Computed values

crystal	symmetry	case	theory	result
alpha-nickel(II) sulfide	-	-2.25% biaxial strain in the (0001) plane	rSCAN	DOS within ~0.2 eV of E$_F$ 0.615 states/eV per atom
ReNiSr$_2$O$_6$	#225	-	optB86b-vdW+U	DOS within ~0.2 eV of E$_F$ 0.417 states/eV per atom; degree of spin polarisation around E$_F$ 89.53 %; maximum local spin moment 1.839 μ_B
MoReIrGe	F-43m	on the lattice of MoMnIrGe	LDA	DOS within ~0.2 eV of E$_F$ 0.991 states/eV per atom; average band velocity magnitude at E$_F$ 2.920 10⁵ m/s
SnPtZr$_6$	#200	-	r2SCAN+rVV10	DOS within ~0.2 eV of E$_F$ 0.946 states/eV per atom